lithium iridate in P-1, triclinic by DFT (r2SCAN) → distance to the next valence band 0.36 eV